AM05 predicts that ordered Si0.5Ge0.5 (Pmc21, no. 26) has an enthalpy of formation of 0.02 eV atom⁻¹. HSE06 hybrid DFT gives ordered InP0.5As0.5 (P3m1, no. 156) a calculated VBM–CBM gap of 0.65 eV. DFT (PBE) gives LiCuS (lithium copper sulfide) (P-42m, no. 111) a calculated VBM–CBM gap of 0.64 eV. Experiment gives LiCuS (phase not stated) an optical gap of 2.0 eV (assuming indirect transition, sputtered film, optical transmission and reflection). GLLB-SC predicts that dirubidium trisulfide (Rb2S3) (Cmc21, no. 36) (-0.5% (100) biaxial strain) (remark: doubtful) has a reciprocal of the direction-averaged inverse hole effective mass of 4.577 m₀. DFT (PBEsol) gives GeSi7 (Pmm2) (+3% shear strain between [100] and [010]) a strain energy of 2.644 meV per atom and a shear stress of 1.387 GPa. DFT-LDA predicts that Cd2SbBr (P3m1) has a cell volume per atom of 32.6 Å³ per atom. DFT (PBEsol) gives anti-CdCl2-type Cs2O (R-3m) (-2.25% biaxial strain in the (0001) plane) a lattice parameter a of 4.032 Å, a lattice constant c of 21.14 Å, a D_calc of 4.715 g/cm^3, an average nearest-neighbor distance of 2.796 Å, a distance from cesium to the closest atom in its first coordination shell of 2.796 Å and a maximum distance from Cs to its first-shell neighbors of 2.796 Å. In the lab, unstrained Cs2O (R-3m) shows a density of 4.65 g/cm³. In the lab, unstrained Cs2O (anti-CdCl2 type, R-3m) shows a = 4.256, c = 18.99 Å (single crystal, single-crystal X-ray diffraction). DFT (PBEsol) predicts that Ba2ZrSnO6 (P4/mmm) (+1% biaxial strain in the (001) plane, other dimensions held) has an average nearest-neighbor distance of 2.255 Å, a distance from tin to the closest atom in its first coordination shell of 2.052 Å and a maximum distance from Sn to its first-shell neighbors of 2.108 Å.